polar orthorhombic (Pca21) ZrO2 with Sr on 3.12% of the cation sites and compensating vacancies on 1.56% of the O sites, (111) film at +1% biaxial strain, one quasi-random Zr31SrO63 cell, lowest unconstrained path found for polarization reversal in 32 formula units by r2SCAN+rVV10 => volume per cation site (TS) 34.34 Å³, theoretical E_gap (at the transition state) 4.40 eV
yttrium-doped ZrO₂ in the polar Pca2_1 phase, Y on 6.25% of cation sites with compensating V_O on 1.56% of O sites, (001) film at -3% biaxial strain, one quasi-random Zr30Y2O63 cell by r2SCAN+rVV10 => cell volume divided by the number of cation sites 32.91 Å³, mean anion polar displacement (fluorite reference) 0.290 Å, average biaxial film stress σf (compressive negative) -14.5 GPa
cadmium-doped HfO₂ in the polar Pca2_1 phase, Cd on 3.12% of cation sites with compensating V_O on 1.56% of O sites, stress-free, one quasi-random Hf31CdO63 cell, uniform polarization reversal with the polar and spacer layers swapping roles by r2SCAN+rVV10 (remark: another path to the same state is lower) => volume per cation site (TS) 35.38 Å³, theoretical E_gap (at the transition state) 3.67 eV
wurtzite GaN:Sc with 41.7% cation substitution and Sc columns running along the c axis, stress-free, Ga28Sc20N48 cell, lowest unconstrained path found for polarization reversal in 48 formula units by r2SCAN+rVV10 => volume per cation site (TS) 25.06 Å³, c/a ratio at the transition state 1.506, theoretical E_gap (at the transition state) 2.66 eV
gadolinium-doped Hf₀.₅Zr₀.₅O₂ in the polar Pca2_1 phase, Gd on 6.25% of cation sites with compensating V_O on 1.56% of O sites, (001) film at -3% biaxial strain, one quasi-random Hf15Zr15Gd2O63 cell, lowest unconstrained path found for polarization reversal in 32 formula units by r2SCAN+rVV10 (remark: 4f levels left out) => volume per cation site (TS) 32.71 Å³, theoretical E_gap (at the transition state) 3.91 eV
polar Pca2₁ phase of Hf₀.₅Zr₀.₅O₂ with 6.25 cat.% Ge, (001) film at 0% biaxial strain, one quasi-random Hf15Zr15Ge2O64 cell, uniform polarization reversal with the polar and spacer layers swapping roles by r2SCAN+rVV10 => volume per cation site (TS) 33.45 Å³, theoretical E_gap (at the transition state) 4.67 eV
polar Pca2₁ phase of Hf₀.₅Zr₀.₅O₂ with 6.25 cat.% Ce, (001) film at +1% biaxial strain, one quasi-random Hf15Zr15Ce2O64 cell, uniform polarization reversal with oxygen crossing the cation planes, through Pbcm by r2SCAN+rVV10 => volume per cation site (TS) 33.44 Å³, theoretical E_gap (at the transition state) 2.24 eV
W-doped nonpolar orthorhombic Hf₀.₅Zr₀.₅O₂ (Pbcn) with 6.25% W and 3.12% compensating vacancies, both as fractions of the cation sites, stress-free, one quasi-random Zr15Hf14W2O64 cell by r2SCAN+rVV10 => cell volume divided by the number of cation sites 35.69 Å³
iron-doped HfO₂ in the polar Pca2_1 phase, Fe on 12.5% of cation sites with compensating V_O on 3.12% of O sites, stress-free, one quasi-random Hf28Fe4O62 cell, lowest unconstrained path found for polarization reversal in 32 formula units by r2SCAN+rVV10 (remark: the saddle is unconfirmed) => volume per cation site (TS) 33.12 Å³, theoretical E_gap (at the transition state) 1.88 eV
polar o-HfO₂ (Pca2_1) with a cation sublattice that is 12.5% Ta and 3.12% vacant, the vacancies compensating the Ta, stress-free, one quasi-random Hf27Ta4O64 cell, uniform polarization reversal with oxygen crossing the cation planes, through Pbcm by r2SCAN+rVV10 => volume per cation site (TS) 32.06 Å³, theoretical E_gap (at the transition state) 4.18 eV
Ca/V co-doped zinc-blende AlN (16.7% Ca and 8.33% V, as fractions of cation sites), stress-free, one quasi-random Al36Ca8V4N48 cell by r2SCAN+rVV10 => cell volume divided by the number of cation sites 22.94 Å³
polar orthorhombic (Pca21) Hf0.5Zr0.5O2 with Mg on 3.12% of the cation sites and compensating vacancies on 1.56% of the O sites, (001) film at 0% biaxial strain, one quasi-random Zr16Hf15MgO63 cell, uniform polarization reversal through the tetragonal structure by r2SCAN+rVV10 => volume per cation site (TS) 33.52 Å³, theoretical E_gap (at the transition state) 4.46 eV